First-principles data

When cinnabar-type HgTe (under biaxial strain of +1% in the (11-20) plane) is calculated with hybrid DFT (HSE06), the calculated band gap is 1.44 eV. Experiment gives unstrained HgTe (F-43m) a band gap of 0.0 eV (300 K).
When LiCd2AlO4 (I-42m) (keeping the LiZn2AlO4 lattice) is calculated with DD-r2SCANH, the calculated band gap is 4.28 eV.
We ran DD-RSH-CAM on YLuNbAsO8 (I-4m2) and found that its calculated band gap is 7.61 eV.
We ran DFT (r2SCAN) on NbPtSi (P63mc) and found that its calculated band gap is 0.00 eV.
When Sr3La3AlGa2Si3 (C2) is calculated with AM05, the calculated band gap is 0.00 eV.
We ran DFT (r2SCAN) on In5AlAs3Bi3 (P3m1) (-1% uniaxial strain along [11-20]) and found that its calculated band gap is 0.00 eV.
When MgNiCuSn (F-43m) is calculated with DFT (r2SCAN), the calculated band gap is 0.00 eV.
We ran HSEsol on In2S (C2/m) and found that its calculated band gap is 0.00 eV.